Simulation summary

Formula, Symmetry, Functional, Spin moment of V [μB]
triclinic V4O7, P-1, LDA, 0.33